Simulation summary

| Formula | Theory | Remark | Hopping rate per path in the second easiest direction at 25 °C [s⁻¹] | Hopping rate per path in the second easiest direction at 100 °C [s⁻¹] | Hopping rate per path in the second easiest direction at 250 °C [s⁻¹] | Hopping rate per path in the second easiest direction at 400 °C [s⁻¹] |
|---|---|---|---|---|---|---|
| B adatom on W(211) | transition-state theory on r2SCAN+rVV10 with PBEsol's prefactor | this method missed its lab check on barriers; the saddle lies beneath the surface; the program warned about an electronic state; the slab's magnetism may be an artefact; the prefactor is assumed, and may be tenfold off | 1.4e-15 | 5.6e-10 | 0.0014 | 5.2 |
| Al adatom on Rh(110) | transition-state theory on PBEsol | the same calculation in r2SCAN+rVV10 missed its lab check on barriers | 2.6e-13 | 3.1e-08 | 0.019 | 30 |
| a single Zr adatom on Mo(211) | transition-state theory on RPBE with r2SCAN+rVV10's prefactor | the same calculation in r2SCAN+rVV10 missed its lab check on barriers | 8e-27 | 5e-19 | 3.9e-10 | 3.3e-05 |
| one Fe atom adsorbed on bare NiSi(010) (Pnma, b < a and b < c) | transition-state theory on RPBE with r2SCAN+rVV10's prefactor | the same calculation in r2SCAN+rVV10 missed its lab check on barriers; probably depends on the cell's size; functionals disagree on its spin; the thin slab distorts; the surface is metastable, as it has a lower form | 2.2e-17 | 1.9e-11 | 0.00011 | 0.60 |
| individual Ge atom on an uncovered AlN(10-10) substrate | transition-state theory on HSE06//r2SCAN+rVV10 with r2SCAN+rVV10's prefactor | the same calculation in r2SCAN+rVV10 missed its lab check on barriers; assumes that the spin changes freely along the path | 3.7e-15 | 1.2e-09 | 0.0023 | 7.1 |
| a single Ta adatom on Ru(10-10) | transition-state theory on r2SCAN+rVV10 with PBEsol's prefactor | this method missed its lab check on barriers; the slab's magnetism may be an artefact | 3.7e-14 | 5.1e-09 | 0.0037 | 6.5 |